DFT results

formula  space group  system  theory  mean atomic volume [Å³ per atom]
Sn2NiCu3Ag2  No. 6  -3% [010] uniaxial strain  PET-OMat-S (machine-learned potential)  15.9
MoW  No. 12  +1% [010] uniaxial strain  PET-OMAD-S (machine-learned potential)  15.6
Ru2YP2  No. 139  -2% [001] uniaxial strain  DFT-r2SCAN  15.4
germanium nitride (Ge3N4)  No. 220  -1.5% biaxial strain parallel to (110)  MACE-MPA-0 (machine-learned potential)  11.5
Si2GeSn  No. 156  -  PET-MAD-S 1.6 (machine-learned potential)  24.3
Cs2InSbBr6  Fm-3m  -  DFT-PBEsol  38.1
Al8Cu2PtRu  No. 21  -0.75% biaxial strain parallel to (001)  PET-MAD-S 1.6 (machine-learned potential)  15.1
GaInTe2  No. 187  -  PBE+D3(BJ)  32.4